Calculations on Na7US6 [R3] with r²SCAN yield a net magnetization of 0.00 μ_B/atom. With r2SCAN+U, we obtain for CuMn5(PO4)4 [P2_1] a net magnetization of 0.00 μ_B/atom. With r2SCAN+rVV10, we obtain for USbS4 [P2/m] a net magnetization of 0.00 μ_B/atom. Calculations on ScTaSn [P4/nmm] with r²SCAN yield a net magnetization of 0.14 μ_B/atom. With r²SCAN, we obtain for TiCo2Ni6 [C2/m] a net magnetization of 0.71 μ_B/atom. Calculations on NpMoC2 [Pnma] with r²SCAN yield a net magnetization of 0.00 μ_B/atom. Calculations on Cs3SrPu2O9 [Cm] with r²SCAN yield a net magnetization of 0.00 μ_B/atom. Calculations on Co(AsF3)2(AsF6)2 [P2_1/c] with r2SCAN+U+rVV10 yield a net magnetization of 0.13 μ_B/atom. With r2SCAN+U, we obtain for Cs2KCeBr6 [Fm-3m] a net magnetization of 0.10 μ_B/atom. Calculations on CoNi14Al [Amm2] with r²SCAN yield a net magnetization of 0.67 μ_B/atom. Calculations on MgTaNi14 [P4/mmm] with r²SCAN yield a net magnetization of 0.45 μ_B/atom. With r²SCAN, we obtain for MgMnSn [Pnma] a net magnetization of 0.00 μ_B/atom.